DFT results

Compound; Symmetry; System; Functional; Density of states at the Fermi level [states/(eV atom)]
Cu; Fm-3m; randomly placed I atoms on Cu sites, 2.9 per 100 lattice sites; LDA on PBEsol geometries; 0.29